Computed values

Mo2S3Te, sheet, biaxial in-plane strain ε = +1.5%
functional: Stillinger-Weber (force field)
strain energy per atom: 4.700 meV per atom
avg. in-plane σ2D (tension > 0): 1.599 N/m

Ga8Se5S3 (P3m1), under biaxial strain of -3% in the (0001) plane
functional: PBE+D3(BJ)
remark: doubtful
strain energy per atom: 16.71 meV per atom

GeSi7 (Amm2), +1% uniaxial strain along [001], other dimensions held
functional: GFN1-xTB (tight binding)
strain energy per atom: 0.842 meV per atom
σ (uniaxial, tension positive): 1.217 GPa

Ga2AlN3 (P3m1), (0001) biaxial strain, ε∥ = +4.5%, ε⊥ = 0
functional: PBEsol
strain energy per atom: 61.52 meV per atom
average in-plane stress (tensile positive): 18.04 GPa

CoCu3Al3 (Imm2), under biaxial strain of +0.75% in the (100) plane
functional: MACE-MPA-0 (machine-learned potential)
strain energy per atom: 0.855 meV per atom
average in-plane stress (tensile positive): 1.426 GPa

Ca2PbSn5 (Pmmm), [100], [001] shear strain component = +1.5%
functional: PBEsol
remark: doubtful
strain energy per atom: 0.615 meV per atom

SnSi5Ge6 (P3m1), under biaxial strain of +3% in the (0001) plane
functional: r2SCAN
strain energy per atom: 22.84 meV per atom
average in-plane stress (tensile positive): 5.114 GPa

Pb2ZrHfO6 (P4mm), under biaxial strain of -0.5% in the (001) plane
functional: MACE-MPA-0 (machine-learned potential)
strain energy per atom: 0.472 meV per atom
average in-plane stress (tensile positive): -1.014 GPa